Computed values

PBEsol run on ScZrTaO6 [P-31c], on the lattice of ScTiTaO6 finished: second-order elastic constant C13 = 166.2 GPa, second-order elastic constant C33 = 248.1 GPa, second-order elastic constant C44 = 110.9 GPa, ν_VRH = 0.325, polycrystalline longitudinal elastic wave velocity v_l = 7.288 km/s, isotropic aggregate V_S = 3.709 km/s
PBEsol+DMFT run on HfFeBC [P4/nmm], +3% biaxial strain in the (001) plane (remark: not the ground state) finished: largest local d moment surviving at long times in the paramagnet = 0.847 μB, instantaneous d-shell moment (maximum over sites) = 1.903 μB, mass enhancement m*/m = 2.094
SOGGA run on tetragonal Ta₂CuSb₃ [P4̄m2, #115] finished: frequency of the lowest Γ-point optical mode (negative values denote imaginary frequencies) = 86.99 cm⁻¹
PET-OMat-S (machine-learned potential) run on orthorhombic Pd₃SrGe [Imma, #74] finished: E_form = -0.62 eV/atom
CHGNet 0.3.0+D3(BJ) (machine-learned potential) run on orthorhombic HoSCl [Pmmn, #59] finished: B_0 = 22 GPa
r2SCAN run on cubic PbHg₃Te₄ [P4̄3m, #215] finished: E_form = -0.17 eV/atom
MACE-MPA-0+D3(BJ) (machine-learned potential) run on wolframite-type GaTaO4 [P2/c], +3% biaxial strain in the (001) plane, other dimensions held finished: E(ε) − E(0) = 25.03 meV/atom, average in-plane stress (σ_xx + σ_yy)/2 (tensile > 0) = 11.36 GPa
r2SCAN run on PbMgSn3Se2Te3 [Amm2], +1% biaxial strain in the (001) plane, other dimensions held finished: average nearest-neighbor distance = 2.932 Å, shortest bond length from Sn to its first coordination sphere = 2.802 Å, maximum first-shell bond length around tin = 3.571 Å